Calculated properties

DFT-r2SCAN predicts that LaOSe₂Ti [C2/m] has a density of 6.04 g/cm³, an energy above competing phases of 18 meV/atom and a cohesive energy of 5.74 eV/atom.
When Ti(NO3)4 (P21/c) is measured, the density is 2.16 g/cm³. r2SCAN+rVV10 gives Ti(NO3)4 [P21/c] a density of 2.37 g/cm³, an energy above competing phases of -38 meV/atom and a cohesive energy of 4.24 eV/atom.
AMSET without the carriers' screening of phonons (r2SCAN's bands fitted to HSE06's, with spin-orbit coupling) predicts that BeHgTe₂ [I-42d] has a share of polar phonons in the pure crystal's scattering of electrons at 600 K of 91 %, a ratio of the best axis's peak power factor with electrons at 600 K by AMSET to the worst axis's at that doping of 5.9, a peak power factor with electrons at 600 K by AMSET along the best axis of 35.7 μW/(cm K²), a conductivity with 10¹⁹ electrons per cm³ at 600 K by AMSET of 50 S/cm and a mobility with 10¹⁹ electrons per cm³ at 600 K by AMSET of 31 cm²/(V s).
DFT-r2SCAN gives AlCaNi₂ [P6₃/mmc] a share of the positive part of the expansion at 300 K that modes with a negative Grüneisen parameter cancel, by r2SCAN of 1 % and a mean linear thermal expansion at 300 K in the full quasi-harmonic approximation by r2SCAN of 12.0 10⁻⁶/K.
r2SCAN+rVV10 gives Dy2Ni2In [P4/mbm] (remark: 4f moments left out) a net moment of 0.00 μB/atom.
r2SCAN+rVV10 with the gap of HSE06, with independent particles predicts that As₃In₅Se₃ [Pmm2] has a highest principal refractive index at 1550 nm of 3.03.
HSE06 with spin-orbit coupling where it matters, over all directions predicts that Bi3SbO7 [Cmcm] (carriers: both) has a mean electron mass of 1.83 m_e.
Boltzmann equation in the hybrid HSE06, with O's mass set to 4 predicts that spinel iron orthogermanate (temperature: 300, mass of: O, mass: 4.0) has a mean width of the phonons, as a share of their frequency, at 300 K by the Boltzmann equation in HSE06, with one element's mass changed of 1.23 %, a share of the lattice thermal conductivity that is tunnelling between modes at 300 K by the Boltzmann equation in HSE06, with one element's mass changed of 2.47 %, a share of the heat-carrying phonons' scattering that is by four-phonon collisions at 300 K by the Boltzmann equation in HSE06, with one element's mass changed of 4.4 % and a free path beyond which half of the heat is carried at 300 K by the Boltzmann equation in HSE06, with one element's mass changed of 64.0 nm.
DFT-r2SCAN predicts that C₂Hf₃N [P-3m1] has a spin polarisation of the current, negative for the minority spin of 0.00 %, a lowest plasma frequency of any direction of 4.29 eV, a highest plasma frequency of any direction of 6.01 eV, a resistivity times mean free path of 16.2 10⁻¹⁶ Ω m², a resistivity times mean free path, along the best axis of 13.5 10⁻¹⁶ Ω m² and a resistivity times mean free path, along the worst axis of 26.5 10⁻¹⁶ Ω m².
DFT-r2SCAN predicts that Na₄O₃Sn [Cc] has a net moment of 0.00 μB/atom.
phonons at Γ and the response to a field (r2SCAN+rVV10) predicts that changchengite (BiIrS) (temperature: 600, carriers: electrons, doping: 19) has a static permittivity, as AMSET was given it of 25.6 and a polar phonon's effective energy of 20 meV.
DFT-r2SCAN predicts that AuInZr [F-43m] has a density of 9.90 g/cm³, an energy above competing phases of -74 meV/atom and a cohesive energy of 4.44 eV/atom.